Computed values

compound	space group	functional	remark	cell volume per atom [Å3/atom]
ZrNbI6 (zirconium niobium iodide)	C2/m	r2SCAN+D3(BJ)	-	36.4
Al5GaNP3As2	Pm	PET-MAD-S 1.6 (machine-learned potential)	-	19.3
intermetallic PtNi2CuRu4	P4mm	SevenNet-l3i5 (machine-learned potential)	-	13.2
GeNi4Pd2Pt2Si3	Pm	MACE-MPA-0 (machine-learned potential)	-	13.1
intermetallic HfZrIrNi	F-43m	PBEsol	-	16.6
intermetallic Ti5Ni3Pd3Al	Imm2	PET-OMat-S (machine-learned potential)	-	14.4
Cu2Ge3O8	C2/m	HSE06	not the ground state	10.3
BaCa3La2N4 (barium calcium lanthanum nitride)	Pm	vdW-DF2	-	24.7
intermetallic La3Ag2Al7	R-3m	PET-OMAD-S (machine-learned potential)	-	20.5
PrCu2P2 (praseodymium copper phosphide)	P4/nmm	PET-OMat-S (machine-learned potential)	-	16.5
Sc2InGa2N5 (scandium indium gallium nitride)	C2/m	r²SCAN	-	11.0
LuH2Br	R-3m	rVV10	-	14.9